H_i point defect near the interface of a-Al₂O₃ on a-In₃GaZn₂O₈ (on the a-In₃GaZn₂O₈ side, 0.5 Å from interface 1, bonds: 1 O at charge +1, 1 Ga and 1 Zn at charge -1) was studied in r2SCAN (remark: one site in one model; shallow levels aren't counted), where its stable charge state across the a-In₃GaZn₂O₈ band gap equals 1 e. an O vacancy near the interface of amorphous HfO2 on amorphous In3GaZn2O8 (1.1 Å into the amorphous HfO2 from interface 1, at a site bonded to 2 Hf + 1 Zn) was studied in TASK (remark: one site in one model; shallow levels aren't counted; a lower structure may be missing), where its stable charge state across the a-In₃GaZn₂O₈ band gap equals 2 e.